Calculated properties

| Crystal | Space group | Functional | Heat of formation [eV/atom] |
|---|---|---|---|
| AsBr3Cl14 | R3 | r2SCAN+D4 | -0.29 |